First-principles data

Rh2Pt3 (I4/mmm), (110) surface, 7.7 Å film | DFT-PBEsol | density of states within about 0.2 eV of the Fermi level 1.641 states/eV per atom
Ni4ZnO8 (R-3m), Ir substituting for Ni (site 1 of 2), 1 in 8 | r²SCAN-L (remark: not the ground state; doubtful: the cells may differ in a second way, such as a distortion that only some of them made, so their differences needn't come from the stated change) | density of states within about 0.4 eV of the Fermi level 0.340 states/eV per atom | spin polarisation near the Fermi level 28.37 %